Relaxed structures from a DFT study of As on Ga's site next to C on As's site in GaAs (F-43m)

They can include metastable forms and reference structures, such as a clean host or a free molecule. Learned potentials proposed many of the starting structures, and made any amorphous part.

A periodic cell (As128CGa127, charge +1), relaxed in HSE06:
256
Lattice="-11.3671 11.3671 11.3671 11.3671 -11.3671 11.3671 11.3671 11.3671 -11.3671" pbc="T T T"
As 9.94 9.94 -7.098
Ga 8.515 8.515 -5.674
Ga 14.2 8.526 -5.685
Ga 11.357 11.357 -5.669
Ga 8.526 14.2 -5.685
As 9.944 7.1 -4.26
As 15.627 7.103 -4.269
As 7.1 9.944 -4.26
As 12.787 9.945 -4.257
As 9.944 12.787 -4.257
As 7.103 15.627 -4.269
Ga 8.52 5.677 -2.839
Ga 14.219 5.67 -2.844
Ga 5.677 8.52 -2.839
Ga 11.366 8.518 -2.836
Ga 8.518 11.366 -2.836
Ga 5.67 14.219 -2.844
As 12.786 1.421 -1.423
As 4.224 4.225 -1.424
As 15.651 4.237 -1.427
As 9.946 4.262 -1.421
As 7.089 7.089 -1.419
As 12.795 7.094 -1.422
As 4.262 9.947 -1.421
As 9.943 9.943 -1.418
As 7.094 12.795 -1.422
As 4.237 15.651 -1.427
Ga 19.855 2.838 -0.062
Ga 2.838 19.856 -0.062
Ga 11.367 0.004 0.004
Ga 17.056 0.005 0.005
Ga 2.815 2.815 0.045
Ga 8.53 2.842 0.004
Ga 14.207 2.841 -0.002
Ga 5.663 5.664 0.007
Ga 11.367 5.684 0.002
Ga 17.053 5.674 -0.007
Ga 2.842 8.53 0.004
Ga 8.517 8.517 0.002
Ga 14.21 8.521 0
Ga 0.004 11.367 0.004
Ga 5.683 11.367 0.002
Ga 2.841 14.207 -0.002
Ga 8.521 14.21 -0.001
Ga 0.004 17.056 0.005
Ga 5.674 17.053 -0.007
As 12.786 -1.424 1.421
As 4.275 1.415 1.415
As 9.951 1.432 1.432
As 15.627 1.418 1.418
As 21.298 1.351 1.351
As 18.482 4.246 1.42
As 1.414 4.275 1.415
As 7.107 4.264 1.425
As 12.787 4.264 1.423
As 4.264 7.107 1.425
As 9.945 7.104 1.422
As 15.632 7.096 1.422
As 7.104 9.945 1.422
As 12.788 9.944 1.42
As 1.432 9.951 1.432
As 4.264 12.788 1.423
As 9.943 12.788 1.42
As 1.418 15.627 1.418
As 7.096 15.632 1.422
As 4.246 18.482 1.42
As 1.351 21.298 1.351
Ga 19.855 -0.062 2.839
Ga 2.815 0.045 2.815
Ga 8.53 0.004 2.842
Ga 14.207 -0.002 2.841
Ga 0.045 2.815 2.815
Ga 17.042 2.837 2.837
Ga 14.204 5.684 2.846
Ga 0.004 8.53 2.842
Ga 11.361 8.532 2.845
Ga 8.532 11.361 2.845
Ga -0.002 14.207 2.841
Ga 5.684 14.204 2.846
Ga 2.837 17.042 2.837
Ga -0.062 19.855 2.839
Ga 5.692 2.851 2.851
Ga 11.366 2.863 2.864
Ga 2.851 5.692 2.851
Ga 8.528 5.691 2.854
Ga 5.691 8.528 2.854
Ga 2.863 11.366 2.864
As 4.224 -1.424 4.225
As 15.651 -1.427 4.237
As 18.482 1.42 4.246
As -1.424 4.225 4.225
As -1.427 15.651 4.237
As 1.42 18.482 4.246
As 9.946 -1.421 4.262
As 1.414 1.415 4.275
As 7.107 1.425 4.264
As 12.787 1.423 4.264
As 4.266 4.266 4.266
As 9.951 4.299 4.299
As 15.629 4.261 4.261
As 1.424 7.107 4.264
As 7.112 7.112 4.276
As 12.779 7.108 4.267
As -1.421 9.947 4.262
As 9.945 9.945 4.274
As 4.299 9.952 4.299
As 1.423 12.788 4.264
As 7.108 12.779 4.267
As 4.261 15.629 4.261
Ga 8.52 -2.839 5.678
Ga 14.219 -2.844 5.67
Ga 5.663 0.007 5.664
Ga 11.367 0.002 5.684
Ga 17.053 -0.007 5.674
Ga 14.204 2.846 5.684
Ga 2.851 2.851 5.692
Ga 8.528 2.853 5.691
Ga 0.007 5.664 5.664
Ga 5.691 5.691 5.691
Ga 11.363 5.743 5.743
Ga 17.046 5.682 5.682
Ga -2.839 8.52 5.678
Ga 2.853 8.528 5.691
Ga 8.528 8.528 5.713
Ga 14.17 8.519 5.714
Ga 0.002 11.367 5.684
Ga 5.743 11.363 5.743
Ga -2.844 14.219 5.67
Ga 2.846 14.204 5.684
Ga 8.519 14.17 5.714
Ga 5.681 17.047 5.682
Ga -0.007 17.053 5.674
As 9.944 -4.26 7.1
As 15.627 -4.269 7.103
As 7.089 -1.419 7.089
As 12.795 -1.422 7.094
As 4.264 1.425 7.107
As 9.945 1.422 7.105
As 15.632 1.422 7.096
As 1.424 4.264 7.107
As 7.112 4.276 7.112
As 12.779 4.267 7.108
As -1.419 7.089 7.089
As 4.276 7.112 7.112
As 15.623 7.105 7.105
As -4.26 9.944 7.1
As 1.422 9.945 7.105
As -1.422 12.795 7.094
As 4.267 12.779 7.108
As -4.269 15.627 7.103
As 1.422 15.632 7.096
As 7.105 15.623 7.105
As 9.96 7.199 7.199
As 12.712 9.923 7.153
As 7.198 9.96 7.199
As 9.923 12.712 7.153
Ga 8.515 -5.674 8.516
Ga 14.2 -5.685 8.526
Ga 5.677 -2.839 8.52
Ga 11.366 -2.836 8.519
Ga 2.842 0.004 8.53
Ga 8.517 0.002 8.517
Ga 14.21 -0.001 8.521
Ga 0.004 2.842 8.53
Ga 11.361 2.845 8.532
Ga 5.691 2.853 8.528
Ga -2.839 5.678 8.52
Ga 2.853 5.691 8.528
Ga 8.528 5.713 8.528
Ga 14.17 5.714 8.519
Ga -5.674 8.516 8.516
Ga 0.002 8.517 8.517
Ga 5.713 8.528 8.528
Ga -2.836 11.366 8.519
Ga 2.845 11.361 8.532
Ga -5.685 14.2 8.526
Ga -0.001 14.21 8.521
Ga 5.714 14.17 8.519
Ga 11.182 8.761 8.761
Ga 8.761 11.182 8.761
As 9.94 -7.098 9.94
As 7.1 -4.26 9.944
As 12.787 -4.257 9.945
As 4.262 -1.421 9.947
As 9.943 -1.418 9.943
As 7.104 1.422 9.945
As 12.788 1.419 9.944
As -1.421 4.262 9.947
As 9.945 4.274 9.945
As -4.26 7.1 9.944
As 1.422 7.104 9.946
As 12.712 7.153 9.923
As -7.098 9.94 9.94
As -1.418 9.943 9.943
As 4.274 9.945 9.945
As 7.153 12.712 9.923
As -4.257 12.787 9.945
As 1.432 1.432 9.951
As 4.299 4.299 9.952
As 7.198 7.199 9.96
C 10.004 10.004 10.004
Ga 8.761 8.761 11.182
As 11.162 11.162 11.162
Ga 11.357 -5.669 11.357
Ga 8.518 -2.836 11.366
Ga 0.004 0.004 11.367
Ga 5.683 0.002 11.367
Ga 8.532 2.845 11.361
Ga 2.863 2.863 11.366
Ga 0.002 5.684 11.367
Ga 5.743 5.743 11.363
Ga -2.836 8.519 11.366
Ga 2.845 8.532 11.361
Ga -5.669 11.357 11.357
As 9.923 7.153 12.713
As 7.153 9.923 12.713
As 9.944 -4.257 12.787
As 7.094 -1.422 12.795
As 4.264 1.423 12.788
As 9.943 1.419 12.788
As 1.423 4.264 12.788
As 7.108 4.267 12.779
As -1.422 7.094 12.795
As 4.267 7.108 12.779
As -4.257 9.945 12.787
Ga 8.526 -5.685 14.2
Ga 5.67 -2.844 14.219
Ga 2.841 -0.002 14.207
Ga 8.521 -0.001 14.21
Ga -0.002 2.841 14.207
Ga 5.684 2.846 14.204
Ga -2.844 5.67 14.219
Ga 2.846 5.684 14.204
Ga 8.519 5.714 14.17
Ga -5.685 8.526 14.2
Ga -0.001 8.521 14.21
Ga 5.714 8.519 14.17
As 7.103 -4.269 15.628
As 1.418 1.418 15.627
As 7.096 1.422 15.632
As 4.261 4.261 15.629
As -4.269 7.103 15.627
As 1.422 7.096 15.632
As 7.105 7.105 15.623
As 4.237 -1.427 15.651
As -1.427 4.237 15.651
Ga 2.837 2.837 17.042
Ga 5.681 5.682 17.047
Ga 0.004 0.005 17.056
Ga 5.674 -0.007 17.053
Ga -0.007 5.674 17.053
As 4.246 1.42 18.482
As 1.42 4.246 18.482
Ga 2.838 -0.062 19.856
Ga -0.062 2.838 19.856
As 1.351 1.351 21.298

A periodic cell (As128CGa127, net moment 1 μB), relaxed in HSE06:
256
Lattice="-11.3671 11.3671 11.3671 11.3671 -11.3671 11.3671 11.3671 11.3671 -11.3671" pbc="T T T"
Ga 11.354 8.552 -8.552
Ga 8.551 11.354 -8.552
As 7.106 7.106 -7.106
As 12.79 7.126 -7.126
As 9.954 9.954 -7.105
As 7.126 12.79 -7.126
Ga 5.682 5.682 -5.682
Ga 11.366 5.695 -5.695
Ga 8.525 8.525 -5.685
Ga 5.695 11.366 -5.695
As 7.099 4.26 -4.26
As 12.787 4.27 -4.27
As 4.26 7.099 -4.26
As 9.944 7.105 -4.264
As 7.105 9.944 -4.264
As 4.27 12.787 -4.27
Ga 5.661 2.845 -2.845
Ga 11.366 2.845 -2.845
Ga 17.051 2.842 -2.843
Ga 2.845 5.661 -2.845
Ga 8.518 5.681 -2.842
Ga 14.209 5.685 -2.844
Ga 5.681 8.519 -2.842
Ga 11.365 8.525 -2.841
Ga 2.844 11.366 -2.845
Ga 8.525 11.365 -2.841
Ga 5.685 14.209 -2.844
Ga 2.842 17.051 -2.843
C 1.427 1.427 -1.428
As 7.09 1.422 -1.422
As 12.787 1.42 -1.42
As 18.477 1.424 -1.424
As 4.19 4.19 -1.414
As 9.945 4.262 -1.421
As 15.63 4.265 -1.421
As 1.422 7.09 -1.422
As 7.076 7.076 -1.417
As 12.788 7.105 -1.421
As 4.262 9.945 -1.421
As 9.937 9.937 -1.419
As 1.42 12.788 -1.42
As 7.105 12.788 -1.421
As 4.265 15.63 -1.421
As 1.424 18.477 -1.424
As 0.245 0.245 -0.244
Ga 2.625 2.625 -0.218
Ga 5.668 -0.005 0.004
Ga 11.367 -0.004 0.004
Ga 17.048 0.009 -0.009
Ga 8.519 2.835 -0.007
Ga 14.207 2.847 0.002
Ga 5.634 5.634 -0.008
Ga -0.005 5.668 0.005
Ga 11.365 5.683 0
Ga 2.835 8.519 -0.007
Ga 8.508 8.508 -0.002
Ga -0.004 11.367 0.004
Ga 5.683 11.365 0
Ga 11.363 11.363 0
Ga 2.847 14.207 0.002
Ga 0.009 17.048 -0.009
As 4.201 1.439 1.345
As 1.438 4.201 1.345
As 1.462 -1.392 1.391
As 7.103 -1.419 1.419
As 12.786 -1.43 1.43
As 18.472 -1.413 1.413
As 9.945 1.421 1.42
As 15.629 1.422 1.42
As -1.392 1.462 1.391
As 7.096 4.256 1.412
As 12.789 4.272 1.429
As -1.419 7.103 1.419
As 4.256 7.096 1.412
As 9.944 7.103 1.421
As 1.421 9.945 1.42
As 7.102 9.944 1.421
As -1.43 12.786 1.43
As 4.272 12.789 1.429
As 1.422 15.629 1.42
As -1.413 18.472 1.413
Ga 5.69 -2.841 2.841
Ga 17.052 -2.842 2.842
Ga 2.874 0.028 2.837
Ga 8.523 -0.001 2.841
Ga 14.208 -0.002 2.842
Ga 5.642 2.838 2.796
Ga 11.366 2.842 2.84
Ga 17.052 2.844 2.838
Ga 0.028 2.874 2.837
Ga 2.838 5.642 2.796
Ga -2.841 5.69 2.841
Ga 8.518 5.679 2.835
Ga -0.001 8.523 2.841
Ga 5.679 8.518 2.835
Ga 11.366 8.526 2.844
Ga 2.842 11.366 2.84
Ga 8.526 11.366 2.844
Ga -0.002 14.208 2.842
Ga -2.842 17.052 2.842
Ga 2.844 17.052 2.838
Ga 11.368 -2.859 2.859
Ga 14.208 5.7 2.856
Ga -2.859 11.369 2.859
Ga 5.7 14.208 2.856
As 7.08 1.425 4.236
As 1.425 7.08 4.236
As 7.108 -4.265 4.264
As 12.784 -4.291 4.291
As 4.264 -1.421 4.26
As 9.945 -1.423 4.264
As 15.631 -1.423 4.262
As 1.424 1.424 4.256
As 12.788 1.421 4.262
As -1.421 4.265 4.26
As 4.257 4.257 4.252
As 9.943 4.264 4.259
As 15.631 4.266 4.264
As -4.265 7.108 4.265
As 7.103 7.103 4.259
As 12.792 7.131 4.287
As -1.424 9.945 4.264
As 4.264 9.943 4.259
As 9.948 9.948 4.264
As -4.291 12.784 4.291
As 1.421 12.788 4.262
As 7.131 12.792 4.287
As -1.423 15.631 4.262
As 4.266 15.632 4.264
Ga 5.692 -5.687 5.687
Ga 11.375 -5.733 5.733
Ga 2.844 -2.838 5.682
Ga 8.532 -2.849 5.688
Ga 14.209 -2.849 5.686
Ga 0.009 0.009 5.686
Ga 5.687 0.001 5.681
Ga 11.367 -0.002 5.684
Ga -2.838 2.844 5.682
Ga 2.842 2.842 5.683
Ga 8.511 2.841 5.667
Ga 14.211 2.842 5.682
Ga -5.687 5.692 5.687
Ga 0.001 5.687 5.681
Ga 5.68 5.68 5.675
Ga 11.368 5.686 5.68
Ga -2.849 8.532 5.688
Ga 2.841 8.511 5.667
Ga 8.526 8.526 5.677
Ga -5.733 11.375 5.733
Ga -0.002 11.367 5.684
Ga 5.686 11.368 5.68
Ga 11.362 11.363 5.699
Ga -2.849 14.209 5.686
Ga 2.841 14.211 5.682
As 7.115 -7.11 7.11
As 4.266 -4.264 7.103
As 9.955 -4.271 7.111
As 1.422 -1.42 7.106
As 7.108 -1.424 7.103
As 12.788 -1.422 7.105
As -1.42 1.422 7.106
As 4.264 1.421 7.104
As 9.938 1.422 7.095
As -4.264 4.266 7.103
As 1.421 4.265 7.104
As 7.103 4.265 7.101
As 12.788 4.263 7.102
As -7.11 7.115 7.11
As -1.424 7.109 7.103
As 4.264 7.103 7.101
As 9.946 7.107 7.103
As 1.422 9.938 7.095
As 7.108 9.946 7.103
As -4.271 9.955 7.111
As -1.423 12.788 7.105
As 4.263 12.788 7.103
As 12.781 -7.177 7.177
As -7.177 12.781 7.177
Ga 8.571 -5.725 8.529
Ga 5.7 -2.856 8.526
Ga 11.374 -2.848 8.532
Ga 2.847 -0.002 8.528
Ga 8.527 -0.001 8.525
Ga -0.002 2.847 8.528
Ga 5.685 2.844 8.525
Ga 11.365 2.839 8.52
Ga -2.856 5.7 8.526
Ga 2.844 5.685 8.525
Ga 8.529 5.685 8.523
Ga -0.001 8.527 8.525
Ga 5.685 8.529 8.523
Ga 11.395 8.53 8.493
Ga -5.725 8.571 8.529
Ga -2.848 11.374 8.532
Ga 2.839 11.365 8.52
Ga 8.53 11.395 8.493
Ga 11.585 -8.741 8.741
Ga -8.741 11.585 8.741
As 10.022 -7.166 9.929
As 7.131 -4.287 9.942
As 4.272 -1.429 9.945
As 9.947 -1.422 9.946
As 1.42 1.421 9.947
As 7.105 1.421 9.946
As -1.429 4.272 9.945
As 4.27 4.27 9.947
As 9.947 4.261 9.945
As -4.287 7.131 9.942
As 1.421 7.105 9.946
As 7.127 7.127 9.945
As -1.422 9.947 9.946
As 4.261 9.947 9.945
As -7.166 10.022 9.928
As 9.977 9.977 9.906
Ga 8.529 -8.493 11.339
Ga -8.493 8.53 11.339
Ga 5.686 -5.68 11.366
Ga 2.842 -2.84 11.368
Ga 8.526 -2.844 11.368
Ga 5.683 0 11.369
Ga -2.84 2.842 11.368
Ga 2.845 2.845 11.368
Ga 8.525 2.841 11.369
Ga -5.68 5.686 11.366
Ga 0 5.683 11.369
Ga 5.695 5.695 11.368
Ga -2.844 8.526 11.368
Ga 2.841 8.525 11.369
Ga 8.552 8.552 11.381
As 7.107 -7.102 12.788
As 4.264 -4.258 12.791
As 1.421 -1.42 12.789
As 7.103 -1.422 12.79
As -1.42 1.421 12.789
As 4.262 1.421 12.789
As -4.259 4.264 12.791
As 1.421 4.262 12.789
As 7.105 4.263 12.79
As -7.102 7.107 12.788
As -1.422 7.103 12.79
As 4.263 7.105 12.79
Ga 5.679 -2.835 14.216
Ga 2.835 0.007 14.215
Ga 0.007 2.835 14.215
Ga 5.681 2.842 14.216
Ga -2.835 5.679 14.216
Ga 2.842 5.681 14.216
As 4.256 -1.412 15.638
As 1.422 1.422 15.644
As -1.412 4.256 15.638
As 4.26 4.26 15.635
Ga 2.838 -2.796 17.092
Ga -2.796 2.838 17.092
Ga 2.845 2.845 17.073
As 1.439 -1.345 18.533
As -1.345 1.439 18.533

A periodic cell (As128CGa127, charge -1), relaxed in HSE06:
256
Lattice="-11.3671 11.3671 11.3671 11.3671 -11.3671 11.3671 11.3671 11.3671 -11.3671" pbc="T T T"
As 9.935 9.936 -7.12
Ga 8.516 8.517 -5.695
Ga 14.19 8.521 -5.704
Ga 11.358 11.359 -5.697
Ga 8.52 14.19 -5.704
As 12.795 4.258 -4.26
As 9.945 7.102 -4.268
As 15.62 7.106 -4.273
As 7.102 9.945 -4.268
As 12.783 9.944 -4.27
As 4.258 12.795 -4.26
As 9.944 12.783 -4.27
As 7.105 15.62 -4.273
Ga 8.529 5.678 -2.845
Ga 14.212 5.681 -2.841
Ga 5.678 8.529 -2.844
Ga 11.364 8.523 -2.846
Ga 8.523 11.364 -2.846
Ga 5.68 14.213 -2.841
As 7.104 1.42 -1.422
As 4.255 4.256 -1.422
As 9.954 4.253 -1.424
As 15.631 4.258 -1.42
As 1.42 7.104 -1.422
As 7.099 7.1 -1.424
As 12.787 7.104 -1.422
As 9.943 9.944 -1.422
As 4.253 9.955 -1.424
As 7.103 12.788 -1.422
As 4.258 15.632 -1.42
Ga 5.681 -0.001 0
Ga 11.364 0.006 0.003
Ga 2.829 2.83 -0.003
Ga 8.522 2.846 0.001
Ga 14.209 2.834 0.001
Ga 19.885 2.832 -0.009
Ga -0.001 5.681 0
Ga 5.678 5.679 -0.001
Ga 11.366 5.682 0
Ga 17.045 5.682 0.003
Ga 2.845 8.522 0.001
Ga 8.521 8.522 -0.002
Ga 0.006 11.365 0.003
Ga 5.681 11.366 0
Ga 2.834 14.209 0.001
Ga 5.682 17.046 0.003
Ga 2.832 19.885 -0.009
As 7.105 -1.412 1.428
As 12.781 -1.412 1.419
As 4.259 1.418 1.422
As 9.941 1.428 1.423
As 15.631 1.414 1.418
As 21.304 1.409 1.411
As 1.418 4.259 1.422
As 7.101 4.265 1.423
As 12.785 4.26 1.422
As 18.468 4.258 1.417
As -1.413 7.106 1.428
As 4.264 7.101 1.423
As 9.944 7.103 1.421
As 15.622 7.104 1.426
As 1.428 9.941 1.423
As 7.103 9.945 1.421
As -1.413 12.782 1.419
As 4.26 12.785 1.422
As 1.414 15.631 1.418
As 7.103 15.623 1.426
As 4.258 18.468 1.417
As 1.408 21.304 1.411
Ga 11.369 -2.837 2.842
Ga 17.045 -2.822 2.829
Ga 19.878 -0.053 2.787
Ga 2.831 -0.008 2.833
Ga 14.205 0.003 2.843
Ga -0.009 2.831 2.833
Ga 5.68 2.842 2.847
Ga 17.047 2.835 2.839
Ga 2.842 5.68 2.847
Ga 8.518 5.691 2.849
Ga 5.69 8.518 2.849
Ga 11.368 8.527 2.842
Ga -2.838 11.37 2.842
Ga 8.526 11.369 2.842
Ga 0.002 14.205 2.843
Ga -2.823 17.046 2.829
Ga 2.834 17.047 2.839
Ga -0.054 19.879 2.787
Ga 8.52 0.019 2.858
Ga 11.358 2.849 2.851
Ga 14.196 5.684 2.852
Ga 0.018 8.521 2.858
Ga 2.848 11.359 2.851
Ga 5.684 14.197 2.852
As 18.473 1.392 4.233
As 1.391 18.473 4.233
As 7.103 -4.263 4.261
As 4.258 -1.426 4.253
As 9.943 -1.416 4.265
As 15.629 -1.412 4.267
As 1.416 1.416 4.256
As 7.106 1.448 4.29
As 12.783 1.426 4.266
As -1.426 4.258 4.253
As 4.263 4.264 4.267
As 9.937 4.271 4.273
As 15.626 4.26 4.263
As 1.448 7.106 4.29
As 7.104 7.105 4.278
As 12.769 7.101 4.28
As -1.416 9.944 4.266
As 4.27 9.937 4.273
As 9.948 9.949 4.259
As 1.425 12.783 4.266
As 7.101 12.769 4.28
As -1.413 15.629 4.267
As 4.259 15.626 4.263
Ga 11.368 -5.679 5.68
Ga 8.523 -2.839 5.685
Ga 14.206 -2.837 5.679
Ga 5.678 -0.002 5.675
Ga 11.358 0.011 5.69
Ga 17.045 0.006 5.684
Ga 2.838 2.838 5.679
Ga 14.198 2.849 5.69
Ga 8.511 2.894 5.734
Ga -0.003 5.678 5.675
Ga 5.678 5.679 5.708
Ga 11.33 5.694 5.718
Ga 17.048 5.682 5.683
Ga -2.84 8.523 5.685
Ga 2.894 8.512 5.734
Ga 8.535 8.536 5.696
Ga 5.693 11.33 5.718
Ga -5.68 11.368 5.68
Ga 0.011 11.359 5.69
Ga -2.838 14.206 5.679
Ga 2.848 14.198 5.69
Ga 0.006 17.045 5.684
Ga 5.681 17.049 5.682
As 9.943 -4.263 7.105
As 15.628 -4.262 7.1
As 7.102 -1.418 7.104
As 12.783 -1.416 7.105
As 4.262 1.415 7.094
As 9.935 1.434 7.113
As 1.414 4.262 7.094
As 12.775 4.271 7.112
As -1.418 7.102 7.104
As 9.899 7.105 7.149
As 15.627 7.103 7.104
As -4.263 9.943 7.105
As 1.434 9.936 7.113
As 7.105 9.899 7.149
As -1.416 12.783 7.105
As 4.27 12.776 7.112
As -4.262 15.629 7.1
As 7.103 15.628 7.104
As 7.117 4.341 7.178
As 4.341 7.117 7.178
Ga 8.521 -5.684 8.527
Ga 14.209 -5.684 8.522
Ga 5.678 -2.841 8.52
Ga 11.364 -2.839 8.526
Ga 2.839 0.002 8.519
Ga 8.516 0.009 8.532
Ga 14.19 0.019 8.528
Ga 0.002 2.839 8.519
Ga 5.678 2.853 8.504
Ga 11.314 2.894 8.537
Ga -2.841 5.678 8.52
Ga 2.853 5.679 8.504
Ga 14.199 5.691 8.531
Ga -5.684 8.522 8.527
Ga 0.009 8.517 8.532
Ga 11.352 8.536 8.513
Ga 2.894 11.314 8.537
Ga -2.84 11.364 8.526
Ga 8.535 11.353 8.513
Ga -5.684 14.209 8.522
Ga 0.018 14.19 8.528
Ga 5.69 14.199 8.531
Ga 8.333 5.939 8.715
Ga 5.938 8.334 8.715
As 9.944 -7.107 9.945
As 7.099 -4.261 9.949
As 4.261 -1.418 9.943
As 9.945 -1.418 9.947
As 1.425 1.426 9.945
As 7.103 1.438 9.945
As 12.758 1.448 9.943
As -1.419 4.262 9.943
As 4.269 4.269 9.908
As 9.87 4.341 9.931
As -4.261 7.1 9.949
As 1.438 7.103 9.945
As 12.77 7.105 9.944
C 7.176 7.176 9.872
As -7.107 9.945 9.945
As -1.418 9.945 9.947
As 4.34 9.871 9.931
As 9.899 9.899 9.943
As 1.448 12.759 9.943
As 7.104 12.771 9.944
As 5.988 5.988 11.06
Ga 8.333 8.334 11.11
Ga 2.841 -2.84 11.365
Ga 8.529 -2.841 11.37
Ga 0.001 0.001 11.361
Ga 5.69 0.008 11.359
Ga -2.84 2.842 11.365
Ga 2.864 2.864 11.353
Ga 8.544 2.853 11.37
Ga 0.007 5.69 11.358
Ga 11.34 5.679 11.37
Ga -2.841 8.529 11.37
Ga 2.853 8.545 11.37
Ga 5.678 11.341 11.37
Ga 11.33 11.33 11.355
As 9.87 7.117 12.708
As 7.117 9.871 12.708
As 1.422 -1.418 12.786
As 7.105 -1.418 12.787
As -1.419 1.423 12.786
As 4.27 1.43 12.778
As 1.43 4.27 12.778
As 7.14 4.269 12.78
As -1.419 7.106 12.787
As 4.269 7.141 12.779
Ga 8.522 -5.686 14.203
Ga 5.683 -2.84 14.207
Ga 2.848 0.009 14.2
Ga 0.008 2.849 14.2
Ga 5.695 2.864 14.185
Ga -2.84 5.684 14.207
Ga 2.864 5.696 14.185
Ga -5.687 8.522 14.203
As 7.104 -4.263 15.628
As 4.262 -1.418 15.626
As 1.425 1.426 15.623
As 7.104 1.425 15.623
As -1.419 4.263 15.626
As 4.27 4.27 15.618
As 1.425 7.104 15.623
As 7.103 7.103 15.611
Ga 2.839 -2.841 17.047
Ga 0.004 0.004 17.045
Ga -2.841 2.84 17.047
Ga 2.848 2.849 17.04
Ga 5.69 5.69 17.041
As 1.423 -1.418 18.467
As -1.419 1.423 18.467
As 4.262 1.423 18.467
As 1.422 4.262 18.467
Ga 2.839 0.002 19.889
Ga 0.001 2.84 19.889
As 1.402 1.402 21.315
